Computed values

Q: What does r²SCAN give for terbium-doped Hf0.5Zr0.5O2 in the polar Pca2_1 phase, Tb on 12.5% of cation sites with compensating V_O on 3.12% of O sites (zero stress, single Hf14Zr14Tb4O62 SQS, homogeneous polarization switching via Pbcm, O ions crossing the cation planes) (remark: not checked against measurements)?
A: The energy barrier for polarization reversal is 173.2 meV per formula unit, the total energy change on polarization reversal with the dopant configuration frozen is 25.5 meV per formula unit and the half the switched polarization along c is 70.4 μC cm⁻².

Task: estimate the LDA result for wurtzite AlN alloyed with Zn and Hf at 8.33% and 8.33% of the cation sites, respectively (film orientation (0001), biaxial strain -3%, one Al40Zn4Hf4N48 SQS, switching path: uniform, via layered hexagonal) (remark: not checked against measurements).
Answer: energy barrier for polarization reversal 572.2 meV per formula unit, total energy change on polarization reversal with the dopant configuration frozen 5.1 meV per formula unit and half the switched polarization along c 143.9 μC cm⁻²

Task: estimate the GGA-PBEsol result for ferroelectric orthorhombic HfO2 (space group Pca21) with 1.56% of the anion sites occupied by N and 1.56% by H (stress-free Hf32O62NH supercell, lowest-barrier unconstrained polarization reversal pathway found in 32 f.u.) (remark: not checked against measurements).
Answer: energy barrier for polarization reversal 54.2 meV per formula unit

Task: estimate the HSE06 on r2SCAN+rVV10 geometries result for wurtzite AlN alloyed with Zn and Sn at 12.5% and 12.5% of the cation sites, respectively (zero pressure, single Al36Zn6Sn6N48 SQS realization, uniform (no nucleation or domain walls) switching through the layered hexagonal structure) (remark: not checked against measurements).
Answer: energy barrier for polarization reversal 271.4 meV per formula unit